{"formula": "R3m InSe(0001) on a R-3m NaYS2(0001) substrate", "xc": "r2SCAN+rVV10", "ideal work of separation [J/m^2]": 0.293, "shortest interatomic distance across the interface [angstrom]": 3.15, "interface dipole barrier [eV]": 0.771}
{"formula": "P-31c Ti6O(0001) on a F-43m BN(111)B substrate", "xc": "r2SCAN+rVV10", "remark": "this method failed a lab check: work of separation", "ideal work of separation [J/m^2]": 4.57}
{"formula": "Pm-3m ScAl3(100)/P4/nmm BaHfN2(001) interface, lattice match 2", "xc": "r2SCAN+rVV10 with HSE06 band edges", "remark": "this method failed a lab check: a barrier's change between two metals on one substrate", "barrier height ΦBn [eV]": 1.79, "barrier height ΦBp [eV]": 0.354}
{"formula": "Fm-3m PtIn2(110) on I-42d SiO2(001)", "xc": "r2SCAN+rVV10", "shortest interatomic distance across the interface [angstrom]": 2.16}
{"formula": "R32 Ni3S2(10-11)/Fdd2 Sr3P4(100) interface, lattice match 3", "xc": "r2SCAN+rVV10 with HSE06 band edges", "remark": "this method failed a lab check: a barrier's change between two metals on one substrate", "barrier height ΦBn [eV]": 0.367, "barrier height ΦBp [eV]": 1.13}
{"formula": "P21/m HfSe3(001) on a C2/c BiVO4(010) substrate", "xc": "r2SCAN+rVV10", "ideal work of separation [J/m^2]": 0.344, "shortest interatomic distance across the interface [angstrom]": 3.11, "interface dipole barrier [eV]": -0.468}
{"formula": "Yb on InP(001)", "xc": "r2SCAN with HSE06 band edges", "remark": "this method failed a lab check: a barrier's change between two contacts on one III–V crystal; this method failed a lab check: a barrier's change between two nitrides or other such compounds on Si or Ge", "barrier height ΦBn [eV]": 0.144, "barrier height ΦBp [eV]": 1.19}
{"formula": "GaN/In0.1875Al0.5625Ga0.25N on GaN(10−10)", "xc": "HSE06 with spin–orbit coupling", "conduction band offset (In0.1875Al0.5625Ga0.25N relative to GaN) [eV]": 0.0605, "calculated bandgap of GaN [eV]": 3.22, "calculated bandgap of In0.1875Al0.5625Ga0.25N [eV]": 3.48}